DFT results

DFT-r2SCAN run on wurtzite ZnO (P6₃mc), Ag_Zn-Al_Zn complex, charge +1, C1 symmetry, local vibrational mode: the highest of 8, mainly a stretch of O-Al (remark: its lab check passed, but had no case like this) finished: harmonic wavenumber = 751 cm-1, harmonic wavenumber (¹⁸O in place of ¹⁶O at an O 1.75 Å from the defect's Al) = 727 cm-1
DFT-r2SCAN run on InAs (F4̄3m), under uniaxial compression along [111], all other stress components relaxed finished: strain energy (at 12% compressive strain) = 121.2 meV/atom, strain energy (at 14% compressive strain) = 163.1 meV/atom, strain energy (at 16% compressive strain) = 210.2 meV/atom, strain energy (at 18% compressive strain) = 262.1 meV/atom
DFT-HSE06 run on cubic BAs, Ti_B, ground-state structure at each charge state q (remark: not checked against measurements) finished: transition level above the valence band top at a hydrostatic volume change of -1.5% (+1/0) = 0.621 eV, transition level above the valence band top at a hydrostatic volume change of +1.5% (+1/0) = 0.438 eV, transition level above the valence band top at -2% biaxial strain in the (001) plane in the most favourable orientation (+1/0) = 0.520 eV, transition level above the valence band top at +2% biaxial strain in the (001) plane in the most favourable orientation (+1/0) = 0.101 eV, transition level above the valence band top at -1% strain under uniaxial stress along [110] in the most favourable orientation (+1/0) = 0.553 eV, transition level above the valence band top at +1% strain under uniaxial stress along [110] in the most favourable orientation (+1/0) = 0.493 eV
rev-vdW-DF2 run on clean AlN(101̄0), ordered monolayer of the alcohol C10H5F17O (R-OH → RO* + H*, R = 1H,1H,2H,2H-perfluorodecyl, H* on a surface anion), Γ = 2.59 molecules nm⁻², 2/cell finished: number of gauche bonds in the tails = 2 per cell, mean number of bonds to the surface = 1.5 per molecule, mean bond length from the molecule's O to the surface's Al = 1.75 Å, bond length from the molecule's F to the surface's Al = 2.07 Å
HSE06 on r²SCAN+rVV10 geometries run on monolayer NbOClBr in the NbOI₂ structure with alternating Cl and Br bridges and metal–metal dimers across the Cl bridges, zero polar displacement, clamped to the polar-phase cell (remark: not checked against measurements) finished: energy relative to the polar form = 71.16 meV per 8-atom cell
r²SCAN-D4//rev-vdW-DF2 run on sublimation 1/3 Zn3(C5H12N3)3(Et)3(s) → ZnC7H17N3(g) (C5H12N3 has SMILES CN(C)C(=[N-])N(C)C), molecular solid, P1̄, 2 f.u. per primitive cell (remark: the same calculation in rev-vdW-DF2 missed its lab check on differences between like compounds) finished: static sublimation energy (no vibrations) = 154.1 kJ/mol, sublimation enthalpy at 298 K (estimated as the static energy minus 2RT) = 149.1 kJ/mol
HSE06 on r²SCAN geometries run on amorphous In-Ga-Zn oxide (In:Ga:Zn = 1:3:2), O atom (bonded to 2 Ga and 1 Zn; 2.91 Å from the defect) at an O vacancy holding two H (charge 0; as two H on metals; the missing O was bonded to 1 Ga and 3 Zn; nearest metals Zn at 1.7 Å, Zn at 2.0 Å, Ga at 2.3 Å, Zn at 2.9 Å and Ga at 3.2 Å) (remark: such values missed their lab check; a learned potential made the glass; the sign means little, as η is near 1) finished: quadrupole coupling C_Q of ¹⁷O = -4.45 MHz
HSE06-D3(BJ)//r²SCAN+rVV10 run on amorphous SiO2 with 4.1 F per nm², etch step (*O)2SiF2 + CF3(g) → (*O)SiF2• + *OCF3 (CF3• breaking the Si-O back bond, from the O side), at a site with one Si that starts bonded to F at 1.56, F at 1.58, O at 1.60 and O at 1.61 Å, whose 1.61 Å bond breaks, 1.45 nm² cell (remark: this method missed its lab check on barriers; a lower path may exist; one patch of a glass that a learned potential made; one site of one small amorphous model; semilocal DFT tends to lower or remove radicals' barriers; the surface is metastable, as it has a lower form) finished: activation barrier (from the adsorbed state) = 2.56 eV, transition-state energy (relative to the separated reactants) = 2.35 eV, reverse barrier = 0.56 eV, overall barrier (largest rise from any state to a later one) = 2.56 eV
HSE06 on r²SCAN geometries run on InGaZnO₄ in the amorphous phase, O atom (bonded to 2 In and 1 Ga; 3.55 Å from the defect) at interstitial H (charge +1; as a hydroxyl; nearest metals Ga at 2.3 Å, In at 2.5 Å, Zn at 2.5 Å, In at 2.8 Å and In at 3.4 Å) (remark: such values missed their lab check; a learned potential made the glass; includes a lasting rearrangement of the glass) finished: quadrupole coupling C_Q of ¹⁷O = 5.25 MHz
DFT-r2SCAN run on zinc blende GaN with Ca on 12.5% of the cation sites and Ge on 12.5% of the cation sites, stress-free, one quasi-random Ga36Ca6Ge6N48 cell (remark: not checked against measurements) finished: lattice constant a = 4.581 Å
ωB97X-D3(BJ) run on the transition state of the gas-phase protolysis Mo(OH)Cl4 + H2O → Mo(OH)2Cl3 + HCl, doublet path finished: H-Cl distance (forming bond) = 1.42 Å, H-Cl Mayer bond order (forming bond) = 0.67
r²SCAN on HSE06 geometries run on tetragonal SrTiO₃, Ag_Ti, charge -1, spin 1, about C1 symmetry, nucleus: Ti with 6 O at 1.88 to 2.05 Å, 3.93 Å from the atom with the most spin, mean of 2 alike (remark: not checked against measurements; some of the distortion may be the host's own) finished: quadrupole coupling eQVzz/h of ⁴⁷Ti = -21.6 MHz
r²SCAN + one-dimensional multiphonon theory with HSE06 coupling run on m-HfO₂, C_O-Si_Hf complex, 4-coordinate O site, mean O–Hf bond length 2.20 Å, spin-only moments 1 μB (charge -1) and 0 μB (charge -2) (remark: one charge is never the lowest (negative U); the host also self-traps holes; other routes probably dominate; such values missed their lab check badly, and real capture can be far faster) finished: direct multiphonon capture cross-section at 300 K (hole capture at charge -2) = 8.3e-23 cm²
optB88-vdW on rev-vdW-DF2 geometries run on clean Al(111) single-crystal surface, ordered monolayer of the phosphonic acid C12H27O3P (R-PO(OH)2 → RPO3H* + ½ H2, R = dodecyl), Γ = 3.63 molecules nm⁻², 1/cell (remark: this kind of calculation missed its lab check; such changes were mostly too negative; noisy by about 0.05 eV; a thicker slab binds a little more weakly) finished: change in work function on coating = -1.66 eV
RPBE + harmonic transition-state theory on rescaled r²SCAN geometries and vibrations run on NbB₂ (P6/mmm), migration of the fluorine interstitial, fastest direction, in the (001) plane, at 1 bar F₂, assuming a dilute solution and no compound formation (remark: not checked against measurements; the real crystal is probably full of vacancies, unlike this ideal one) finished: log10 of the permeability in atoms/(m s) (100 °C) = -39.7, log10 of the permeability in atoms/(m s) (400 °C) = -14.2, log10 of the permeability in atoms/(m s) (800 °C) = -2.3
DFT-r2SCAN run on TiSi2 (Cmcm), Zr migration by the vacancy mechanism, on Ti's site, paired with a vacancy of Ti, axes a < c < b finished: Bader charge of Zr (at the transition state) = 1.35 e, magnetic moment of Zr (at the transition state) = 0 μB, relaxation volume (at the transition state) = 19.1 Å³, shortest Zr-Si distance (at the transition state) = 2.62 Å, shortest Zr-Ti distance (at the transition state) = 3.33 Å
r²SCAN+rVV10//rev-vdW-DF2 run on solid C6H17BClN (SMILES CC[N+]([BH2-]Cl)(CC)CC), crystal type: molecular, space group: P21, formula units per primitive cell: 2 (remark: the same calculation in rev-vdW-DF2 missed its lab check on differences between like compounds; melting and decomposition are ignored) finished: log10 of the vapor pressure in Pa (25 °C) = -1.7, log10 of the vapor pressure in Pa (50 °C) = -0.3, log10 of the vapor pressure in Pa (100 °C) = 1.8, log10 of the vapor pressure in Pa (150 °C) = 3.4, sublimation temperature at a vapor pressure of 1 Torr = 382 K
HSE06 on r²SCAN geometries run on amorphous Ga-Zn oxide (Ga:Zn = 2:1), O atom (bonded to 2 Ga; to 2 Ga and 1 Zn without the defect; 1.60 Å from the defect) at interstitial H (charge +1; as a hydroxyl; nearest metals Ga at 2.3 Å, Ga at 2.5 Å, Ga at 2.5 Å, Ga at 2.7 Å and Zn at 2.8 Å) (remark: such values missed their lab check; a learned potential made the glass; includes a lasting rearrangement of the glass; the sign means little, as η is near 1) finished: quadrupole coupling C_Q of ¹⁷O = 3.87 MHz
PBEsol on HSE06 geometries run on hexagonal GaN, Fe_Ga-O_N complex, charge 0, spin 2, about Cs symmetry, nucleus: Ga with 4 N at 1.92 to 1.96 Å, 3.12 Å from the atom with the most spin, mean of 2 alike finished: quadrupole coupling eQVzz/h of ⁶⁹Ga = -4.62 MHz, net spin on the atom (in its Voronoi cell) = 0.011 electrons
DFT-HSE06 run on HfZrO₄ (Pc), Sr_Hf-Va_O complex, polar orthorhombic phase, Hf and Zr in alternate (001) planes, charge +1, spin 1/2, on the O site with 2 Hf and 1 Zr at a mean 2.11 Å, about C1 symmetry, nucleus: Sr with 7 O at 2.30 to 2.72 Å, part of the defect, 2.65 Å from the atom with the most spin (remark: this charge is never the stable one) finished: quadrupole coupling eQVzz/h of ⁸⁷Sr = -120 MHz, field-gradient asymmetry η = 0.52, net spin on the atom (in its Voronoi cell) = 0.007 electrons, net p spin on the atom (in its PAW sphere) = 0.003 electrons, net d spin on the atom (in its PAW sphere) = 0.004 electrons, net f spin on the atom (in its PAW sphere) = 0.001 electrons
ωB97M-V/SMD//B3LYP-D4 run on Si(OSiH₃)₃-OSiH₃ cluster model of SiO₂ at the first transition state of silicon–oxygen bond scission by H₂PO₄⁻ in water, 3 further explicit waters, etchant at 1 mol/L, associative path; at this point: Si-O forms finished: Si-O Wiberg bond order (bond to the leaving group) = 0.61, intrinsic atomic orbital charge on the central Si = 1.88 e, intrinsic atomic orbital charge on the leaving O = -1.00 e, Si-O Wiberg bond order (forming bond) = 0.21
HSE06 on r²SCAN geometries run on amorphous InGaZnO_x (In/Ga/Zn molar ratio 10/1/1), H atom (neighbours Zn at 1.85 Å (which has 5 O), Ga at 1.97 Å (4 O), In at 2.08 Å (5 O); nearest O at 2.44 and 2.48 Å) at interstitial H (charge -1; as H on metal; nearest metals Zn at 1.9 Å, Ga at 2.0 Å, In at 2.1 Å, In at 3.1 Å and In at 3.1 Å) (remark: such values missed their lab check, which had only other elements; a learned potential made the glass; usually not the lowest form at this charge; the sign means little, as η is near 1) finished: quadrupole coupling C_Q of ²H = -0.022 MHz, field-gradient asymmetry η = 0.92
DFT-r2SCAN run on H interstitial in the interfacial region of HfO₂ on In-terminated (001) InAs, 7.1 Å into the InAs from interface 2, the lower cation-terminated (001) face of InAs against HfO2, bonded to 1 As at charge +1, bonded to 1 In at charge -1, Fermi level at the VBM of InAs, against H2 molecules (remark: one site in one model; its depth differs with its charge; not checked against measurements) finished: formation energy (charge +1) = 0.62 eV, formation energy (charge -1) = 1.91 eV
DFT-r2SCAN run on TiSi (Pnma), Mo_Si finished: Bader charge of Mo = -0.85 e, magnetic moment of Mo = 0 μB, relaxation volume = 7.3 Å³, shortest Mo-Ti distance = 2.49 Å, shortest Mo-Si distance = 2.53 Å
HISS run on m-ZrO₂, Nᵢ, total magnetic moment 0 μB for q = +1 and 1 μB for q = 0, metastable configuration at q = +1 (remark: a lower electronic state was found; one charge is never the lowest (negative U); from an extrapolated curve; such values missed their lab check) finished: relaxation energy (charge 0, from the geometry of charge +1) = 5.23 eV
rev-vdW-DF2 run on adsorbed CC(O)CHC(C)O on the Al/Cu-terminated (001) facet of the η2 phase of CuAl (lattice parameters a > c > b) (remark: this method missed its lab check) finished: formation energy (against CH4(g), H2O(g) and H2(g)) = 6.81 eV
LDA on r²SCAN+rVV10 geometries run on unsupported (1̄11) nanosheet comprising 6 cationic layers of m-ZrO₂ (P21/c), clean film with 2 Dy on the Zr sublattice and 1 O vacancy per cell (A = 44 Å²), Dy in the second-outermost cation layer (remark: not checked against measurements; includes a move of the O vacancy to the surface) finished: solution energy (taking up bixbyite Dy2O3 and giving off monoclinic ZrO2) = -0.007 eV per Dy, change on doping in the vacuum-level step (face near the dopants minus far face) = -0.38 eV
r²SCAN+rVV10 with HSE06 band edges run on Mg₃CdTe₄ (P4̄3m), Zr_Mg, atomically ordered alloy finished: zero phonon line (electron capture at charge +2) = 1.58 eV, relaxation energy (electron capture at charge +2) = 0.20 eV, mean phonon energy (electron capture at charge +2) = 23 meV, lower bound on the Huang Rhys factor (electron capture at charge +2) = 8.9, classical barrier to nonradiative capture (electron capture at charge +2) = 2.31 eV, emission width at 300 K (electron capture at charge +2) = 0.25 eV
RPBE run on O diffusing along the Σ11 (113)[11̄0] STGB of fcc Ir (remark: the same calculation in r2SCAN missed its lab check) finished: activation energy including any defect formation (along [1-10]) = 1.78 eV, activation energy including any defect formation (along [33-2]) = 2.34 eV, activation energy in the easiest direction minus the bulk's = -0.85 eV, activation energy in the easiest direction minus the bulk's, plus the segregation energy = -1.49 eV
DFT-HSE06 run on β-Si3N4 (P63/m), Mg on Si's site next to Si on N's site, charge 0, spin 1/2, on the N site with 3 Si at a mean 1.73 Å, about Cs symmetry, nucleus: Mg with 3 N at 2.12 to 2.18 Å and 1 Si at 2.45 Å, part of the defect, 2.53 Å from the atom with the most spin (remark: the isotropic part lacks core polarization) finished: isotropic ²⁵Mg hyperfine coupling a = 4.11 MHz, axial ²⁵Mg hyperfine coupling b (A∥ = a + 2b) = -3.41 MHz
ωB97M-V/SMD//B3LYP-D4 run on aqueous Si-O scission with the H₃PO₄/H₃O⁺ pair as the etchant (Si(OH)₃-OSi(OH)₃ cluster for SiO₂), associative mechanism, not the lowest pathway located, 3 additional explicit waters, preformed etchant complex at 1 mol/L (remark: this method missed its lab check) finished: Gibbs energy barrier at 25 °C (largest rise from the reactants or any minimum reached first) = 76.5 kJ/mol
DD-PBE0 on HSE06 geometries run on α-Al₂O₃, Pt_Al, charge +2, spin 1/2, about C1 symmetry, nucleus: O with 4 Al at 1.85 to 2.00 Å, 3.49 Å from the atom with the most spin finished: isotropic ¹⁷O hyperfine coupling a = -3.48 MHz, axial ¹⁷O hyperfine coupling b (A∥ = a + 2b) = -4.89 MHz, quadrupole coupling eQVzz/h of ¹⁷O = 1.98 MHz, net spin on the atom (in its Voronoi cell) = 0.025 electrons